DFT results

Task: estimate the HSE06 result for Zn substituting for Hg (site 2 of 2) in CdHgTe2 (P3m1) (1 in 8).
Answer: calculated widest band gap in the vicinity of the Fermi level 0.733 eV and calculated gap between the highest occupied and lowest unoccupied levels 0.733 eV